Calculated properties

Compound; Space group; Case; Functional; Result
CsHgTlCl6 (cesium mercury thallium chloride); P312; ε_[11-20] = +3%, uniaxial; HSEsol; calculated lowest direct bandgap 3.215 eV
ordered TaW0.8Mo0.2; P4/mmm; ε_[110] = -1.5%, uniaxial; optB88-vdW; electronic DOS in a window of about ±0.2 eV centered on the Fermi energy 0.663 states/eV per atom